Computed values

When Zn3AlGaO6 in Pm, #6 is calculated with LDA, the energy of formation is -2.10 eV/atom.
When ordered PtGe0.5Si0.5 in Pm, #6 is calculated with r2SCAN, the energy of formation is -0.58 eV/atom.
We ran WC on Si4Ge3C in P-43m, #215 (remark: doubtful: it includes the strain energy of another functional's geometry) and found that its energy of formation is 0.19 eV/atom.
We ran r2SCAN on CaAs2O6 in P-31m, #162 and found that its energy of formation is -1.98 eV/atom.